SevenNet-l3i5 (machine-learned potential) predicts that ZnCuO2 (space group P4/mmm) has an average volume per atom of 10.3 A^3/atom.
GGA-PBE gives Zn2PbBi (space group Pm) an average volume per atom of 24.4 A^3/atom.
LDA gives MoSnTe4 (space group P3m1) an electronic DOS in a window of about ±0.2 eV centered on the Fermi energy of 0.637 states/eV per atom.
HSE06@PBE predicts that Ga4Se3S (space group P3m1) (uniaxial strain ∥ [1-100]: -1%) has a calculated Eg of 1.73 eV.